Calculated properties

| crystal | symmetry | theory | remark | E_form [eV atom⁻¹] | experimental value |
|---|---|---|---|---|---|
| CuMo | No. 129 | SCAN | doubtful: it includes the strain energy of another functional's geometry | 0.3 | - |
| ordered PbS0.375Se0.625 | No. 12 | PW91 | - | -0.6 | - |
| V2CaO6 | No. 225 | r2SCAN meta-GGA | - | -2.7 | V2CaO6 (C2/m): formation enthalpy = -2329.3 kJ/mol, or -2.6824 eV/atom (single crystal, 298 K) |
| Cd2RhV | No. 225 | DFT (PBE) | doubtful | 0.3 | - |
| V2TiLiO6 | No. 8 | r2SCAN meta-GGA | doubtful: it includes the strain energy of another functional's geometry | -2.8 | - |
| InBN2 | No. 187 | DFT-LDA | - | 1.0 | - |
| Pb5GeS4Se2 | No. 12 | DFT (PBE) | - | -0.5 | - |
| WTiCN | No. 160 | r2SCAN meta-GGA | - | -0.8 | - |